DFT results

## SnPb2Si13 (space group P-42m), on the lattice of SnGe2Si13
MACE-MPA-0 (machine-learned potential) results
bulk modulus B<sub>0</sub>: 108 GPa

## B<sub>4</sub>P<sub>3</sub>Bi (space group Amm2)
GFN1-xTB (tight binding) results
bulk modulus B<sub>0</sub>: 139 GPa

## B1 CeS
HSE06 results
bulk modulus B<sub>0</sub>: 99 GPa
experimental value: bulk modulus = 82 GPa (static compression)

## BaAuZn2Ge (space group I4mm)
HSE06 results
bulk modulus B<sub>0</sub>: 60 GPa

## Cu-Pd-Au compound CuPdAu<sub>7</sub> (space group P-31m)
EAM (force field) results
bulk modulus B<sub>0</sub>: 167 GPa

## MoRuSi (space group P-6m2)
r²SCAN results
bulk modulus B<sub>0</sub>: 268 GPa

## PbGeTeO<sub>6</sub> (space group P312)
r²SCAN results
bulk modulus B<sub>0</sub>: 117 GPa

## BeCdSe2 (space group I-42d)
r²SCAN results
bulk modulus B<sub>0</sub>: 64 GPa

## TiSi<sub>3</sub>TaC<sub>5</sub> (space group P3m1)
MACE-MPA-0 (machine-learned potential) results
bulk modulus B<sub>0</sub>: 185 GPa

## ZnGa2SnN4 (space group Pm)
PET-MAD-S 1.6 (machine-learned potential) results
bulk modulus B<sub>0</sub>: 165 GPa

## BaCa2Zn2CdIn (space group R3m)
PBEsol results
bulk modulus B<sub>0</sub>: 31 GPa

## Ca<sub>2</sub>TiSnPN<sub>3</sub> (space group Pm)
MACE-MPA-0 (machine-learned potential) results
bulk modulus B<sub>0</sub>: 93 GPa

## strontium tantalum oxide SrTa<sub>7</sub>O<sub>9</sub> (space group P4/mmm)
HSE06 results
bulk modulus B<sub>0</sub>: 240 GPa

## rubidium thallium zinc arsenide RbTlZn<sub>2</sub>As<sub>2</sub> (space group P-3m1)
PBEsol results
bulk modulus B<sub>0</sub>: 38 GPa

## Cd4HgS3Te2 (space group Cm)
MACE-MPA-0 (machine-learned potential) results
bulk modulus B<sub>0</sub>: 42 GPa

## tin fluoride Sn<sub>3</sub>F<sub>8</sub> (space group P2<sub>1</sub>/c)
rVV10 results
bulk modulus B<sub>0</sub>: 30 GPa